## ordered Ta0.5Nb0.5C [Pmm2]
PBEsol results
electronic density of states near the Fermi level (within about 0.2 eV): 0.809 states/eV per atom

## hexagonal close-packed lanthanum, ε_biax = -0.8% in the (0001) plane
PET-OMat-S (machine-learned potential) results
energy relative to the unstrained structure: 0.592 meV/atom
mean in-plane stress σ_∥ (positive = tensile): -0.324 GPa

## AuSbTeSe [R3m]
PET-OMAD-S (machine-learned potential) results
heat of formation: -0.08 eV atom⁻¹

## Janus SnSSe
MACE-MPA-0+D3(BJ) (machine-learned potential) results
bulk modulus K: 32 GPa

## CsAgF2 [P4/mmm]
GW (G0W0 from PBE) results
calculated band-gap energy: 3.49 eV

## AlBNSb [P-6m2]
rVV10 results
remark: doubtful: it relaxed to a cell whose proportions differ from the given one's by over 8%
mean atomic volume: 18.2 Å³/atom

## IrWO5 [Amm2], +1% [010] uniaxial strain
PBE results
electronic density of states near the Fermi level (within about 0.2 eV): 0.245 states/eV per atom

## NiCoPt2 [Cmmm], ε_biax = -1% in the (010) plane
PBEsol results
electronic density of states near the Fermi level (within about 0.2 eV): 1.246 states/eV per atom
avg. Fermi velocity v_F: 3.061 10⁵ m/s
spin polarization around the Fermi energy: -58.55 %
largest atomic spin magnetic moment: 1.834 Bohr magnetons
energy relative to the unstrained structure: 2.969 meV/atom
mean in-plane stress σ_∥ (positive = tensile): -3.659 GPa